Simulation summary

According to HSE06-D3//r²SCAN+rVV10, EtSH adsorbed on bare β-Si3N4(10-10) (coverage 0.76 per nm², intact) (remark: not checked against measurements) has an adsorption energy (negative if bound) of -1.95 eV. At the rev-vdW-DF2 level, O2* on O-precovered Ir(211), 9.1 O nm⁻² (1.09 nm² surface supercell) (remark: this method missed its lab check on clean surfaces; the layer rearranges into a higher form than its reference, and a lower one may exist; the layer has a lower arrangement that the search missed; the search may have missed a lower arrangement of the layer) shows an adsorption energy E_ads (negative = bound) of -1.08 eV. At the r²SCAN+rVV10 level, ZrCl4 adsorbed on bare TaC(100) (coverage 0.78 per nm², intact) (remark: this method missed its lab check) shows an adsorption energy (negative if bound) of -4.28 eV. According to r²SCAN+rVV10, SiMe3Cl adsorbed on AlN(10-10), with one OH on each top Al and one H on each top N (undissociated, 1.08 molecules/nm²) (remark: not checked against measurements; the surface is metastable, as it has a lower form) has an adsorption energy (negative if bound) of -0.48 eV. At the optB88-vdW//rev-vdW-DF2 level, SiH3Cl adsorbed on the Si-terminated Mo3Si(110) surface precovered with 8.9 Si atoms/nm² (1.35 nm² surface supercell) (remark: the same calculation in rev-vdW-DF2 missed its lab check on clean surfaces) shows an adsorption energy E_ads (negative = bound) of -0.48 eV. According to rev-vdW-DF2, Al(C2H5)2Cl on Al/Ru-terminated RuAl(110) (remark: this method missed its lab check; some starts fell apart, so it may be short-lived) has an adsorption energy E_ads (negative = bound) of -2.35 eV and a formation energy taking Al(s), CH4(g), HCl(g) and H2(g) as the reference states of -0.62 eV. At the r²SCAN+rVV10 level, CH3COOH/IrO2(110) (clean surface) (undissociated, 0.83 molecules/nm²) (remark: this method missed its lab check; the thin slab distorts; at best metastable, as a reacted form is lower in r2SCAN+rVV10) shows an adsorption energy (negative if bound) of -2.11 eV. At the optB88-vdW//rev-vdW-DF2 level, Sc(N(CH3)2)3 adsorbed on Al/Sc-terminated Al3Sc(111) precovered with 15.3 Al per nm² (2.03 nm² surface supercell) (remark: the same calculation in rev-vdW-DF2 missed its lab check on clean surfaces; the surface itself rearranges; an adsorbed state may be short-lived) shows an adsorption energy E_ads (negative = bound) of -4.89 eV and a shift in adsorption energy vs. the clean surface (positive if weaker) of -1.96 eV.